Computed values

rhombohedral Sc3Fe7Cu2 (R-3m) was studied in DFT (r2SCAN), where its fractional change in magnetic moment per fractional change in volume equals 0.85 and its incompressibility K equals 118 GPa.